Calculated properties

Compound  Space group  Case  experiment  Functional  Remark  Result
ZrNi₂Cd₅  I4/mmm, #139  -  -  r²SCAN  -  V/N 18 A^3/atom
Nb2C  P-3m1  +0.75% biaxial strain in the (10-10) plane  -  r²SCAN  -  density of electronic states g(E) within roughly 0.2 eV on either side of the Fermi level 0.327 states/eV per atom; average band velocity magnitude at EF 3.372 10⁵ m/s; E(ε) − E(0) 2.126 meV/atom; average in-plane stress (tensile positive) 3.148 GPa
Sc₄Sb₂PS  P4/mmm, #123  -  -  PBEsol  -  density of electronic states g(E) within roughly 0.2 eV on either side of the Fermi level 0.280 states/eV per atom; arithmetic mean of the Voigt and Reuss shear moduli 50.36 GPa; Hill-averaged Young's modulus 126.1 GPa; elastic modulus C11 198.9 GPa; elastic modulus C12 26.68 GPa; elastic modulus C13 28.21 GPa
C₁₄H₁₂O₈S₄  P1̄, #2  uniaxial strain ∥ [100]: +3.6%, transverse dimensions constant  -  rVV10  doubtful  effective mass of electrons 3.31 mₑ
TiVSn₂S₈  P3̄m1, #164  -  -  LDA  -  density of electronic states g(E) within roughly 0.4 eV on either side of the Fermi level 0.338 states/eV per atom; spin polarisation in the vicinity of the Fermi level 53.04 %; largest local spin magnetic moment μ_spin 1.077 Bohr magnetons
Hg₃Zn₅S₆Se₂  P3m1, #156  -1.6% (0001) biaxial strain  -  optPBE-vdW  -  V/N 23 A^3/atom
Mg₃AlSn₄  Pmmm, #47  -  -  PET-MAD-S 1.6 (machine-learned potential)  -  V/N 23 A^3/atom
Sc₃CoPt₂  P4/mmm, #123  at 4 GPa  -  PBEsol  -  unit-cell edge length a 3.198 Å; c-axis lattice parameter 9.411 Å; density 10.07 g cm⁻³; mean distance to the closest neighbouring atom 2.737 Å; shortest bond length from Co to its first coordination sphere 2.699 Å; d_max from Co to its first coordination shell 2.699 Å
ordered YTe₀.₅S₀.₅  P6₃/mmc, #194  -  -  LDA  -  softest optical mode frequency at q = 0 (negative if unstable) 81.41 cm-1
Rb₂CaSn₂Se₄  C2/m, #12  -  -  PET-OMat-S (machine-learned potential)  without LO-TO splitting  ω_max(Γ) 205 cm-1
Co₃Cu₇  C2/m, #12  -  -  WC  -  magnetic moment 0.4 μB per atom
Hf3TiP4  P-6m2  -  -  MACE-MPA-0 (machine-learned potential)  -  V/N 17 A^3/atom
Fe6In2SnPb3  Imm2  at 9 GPa  -  PBEsol  not the ground state; doubtful: the average over energy may be far from the value at the Fermi level itself, and can even change the other way  density of electronic states g(E) within roughly 0.4 eV on either side of the Fermi level 0.699 states/eV per atom
RuFeNi₄  Pmmm, #47  -  -  SevenNet-0 (machine-learned potential)  without LO-TO splitting  ω_max(Γ) 251 cm-1
zirconium disilicide  P6₄22, #181  with the lattice vectors of TaSi₂  unstrained ZrSi2 (Cmcm): band gap = 0 eV (metallic, no gap)  HSE06  -  theoretical E_gap 0.0 eV
Mn₄P₂O₉  Pnma, #62  -  -  PBEsol  -  V/N 13 A^3/atom